At the HSE06 on r²SCAN geometries level, SiGe (F-43m) with 6.25% of the Ge atoms replaced by In (1.5×10²¹ cm⁻³) (chemically ordered alloy, periodic neutral impurities, r2SCAN lattice of the undoped host, spin-orbit coupling neglected) (remark: this method missed its lab check) shows a calculated energy gap change of the dopant-free host with an equal number of holes in a homogeneous neutralizing background of 0.002 eV, an optical mass m_opt with the acceptors replaced by host atoms and jellium at the same hole count of 0.348 m_e and a bare plasma frequency ωp of the pristine host at equal hole density in a uniform neutralising background of 2.41 eV. At the B2GP-PLYP-D3(BJ)//ωB97X-D3(BJ) level, gaseous WF2(OH) (name: difluoro(hydroxo)tungsten) (remark: not checked against measurements; a ground state's spin is unsure) shows a VIE of 8.44 eV, an adiabatic IE of 7.62 eV and an EA (adiabatic) of 1.10 eV. According to ωB97M-V//PBE0-D3(BJ), the gas-phase reaction Mg(NiPr2)2 → Mg(NiPr2) + NiPr2 (remark: not checked against measurements) has a DH_298 (bond dissociation enthalpy) of 314.9 kJ/mol, a reaction Gibbs energy, ΔrG, at T = 298 K and p = 1 bar of 257 kJ/mol, a reaction Gibbs energy, ΔrG, at T = 500 K and p = 1 bar of 214 kJ/mol and a reaction Gibbs energy, ΔrG, at T = 700 K and p = 1 bar of 171 kJ/mol. According to transition-state theory on optB88-vdW//r²SCAN+rVV10 (no better than guessing on published processes), the initial uptake of MoCl5 after the inhibitor (dimethylamino)trimethylsilane (100 Pa; a full layer wherever it stays) on bare Mo(110) versus amorphous SiO2 with 4.1 F per nm² (precursor gas at 10 Pa) (remark: r2SCAN+rVV10 missed its lab check on sticking probabilities; first steps on ideal surfaces, not a film's selectivity; one patch of a glass that a learned potential made; the limits are for a further step that takes 1 s or no time; the slab has a lower form; this approach missed its lab check on selectivity; uptake on Mo(110) may be too high; uptake on fluorinated SiO2 is rough) has a lower limit of log10 of the uptake rate on Mo(110) over that on fluorinated SiO2 (250 °C) of 9.8, a lower limit of log10 of the uptake rate on Mo(110) over that on fluorinated SiO2 (400 °C) of 8.8, a lower limit of log10 of the uptake rate on Mo(110) over that on fluorinated SiO2 (550 °C) of 8.0, a upper limit of log10 of the uptake rate on Mo(110) over that on fluorinated SiO2 (250 °C) of 13.0, a upper limit of log10 of the uptake rate on Mo(110) over that on fluorinated SiO2 (400 °C) of 14.1 and a upper limit of log10 of the uptake rate on Mo(110) over that on fluorinated SiO2 (550 °C) of 14.9. According to HSE06, migration of the Al interstitial in sinoite (Si2N2O) (path: the lowest for long-range travel along one line, charge +1) (remark: not checked against measurements) has a migration energy ΔEm of 0.57 eV, a migration volume ΔVm = ∂Em/∂P of -1.4 Å3, a biaxial strain sensitivity of the activation energy for migration, (001) plane, tension positive of -33 meV/% and a strain derivative of the migration barrier for uniaxial stress along [100] (tensile strain positive) of 16 meV/%. At the RPBE ΔSCF on r²SCAN+rVV10 geometries level, a C atom (in CH3; bonded to 3 H, and to Ir of the surface; one of 2 alike) of reacted GaMe3 (split into CH3Ga (on Ir) and 2 × CH3 (on Ir)) on p(2×2)-O/Ir(111) (0.25 ML, fcc hollow) (at a coverage of 0.98/nm²) (remark: not checked against measurements; other products may be lower) shows an EB(C 1s) + Φ(adsorbate-free surface) − EB(C 1s, C bonded to 3 H and Ga in gas-phase GaMe3) of -1.32 eV. According to PBE0-D3(BJ)//ωB97X-D3(BJ), gaseous Ru(allyl)I(CO)2 (name: (allyl)dicarbonyliodoruthenium) (remark: not checked against measurements; probably a little low, as the bonds to iodine come out too short) has an electron affinity at the fixed neutral geometry of 1.52 eV and a first VDE of the corresponding monoanion of 2.70 eV. At the r²SCAN-D4//ωB97X-D3(BJ) level, gaseous AlMeBr (name: bromo(methyl)aluminium) (remark: not checked against measurements) shows a VIE of 7.82 eV, an electron affinity at the fixed neutral geometry of 1.01 eV, an EA (adiabatic) of 1.42 eV and a first VDE of the corresponding monoanion of 1.80 eV.